Simulation summary

(01$\bar{1}$2) Li$_7$MgBi surface in P3m1 by r2SCAN+rVV10 -> surface energy γ 0.68 J/m^2